First-principles data

Within HSE06 ΔSCF on r²SCAN+rVV10 geometries, an F atom (in F5Mo; bonded to Mo; F-Mo 1.87 Å) of reacted MoF6 (split into F5Mo (on O) and F (on Hf)) on aminated (001)-oriented monoclinic HfO2 with surface densities of 3.8 nm⁻² for bridging NH2 and 3.8 nm⁻² for bridging OH (coverage 0.95 × 10¹⁴ cm⁻²) (remark: not checked against measurements; the surface is metastable, as it has a lower form; other products may be lower; less sure, as electrons probably drifted into a level that the hole pulls down) is found to have a F 1s core-electron binding energy shift (ΔCEBE) relative to F bound to Mo in an isolated MoF6 molecule of -4.49 eV.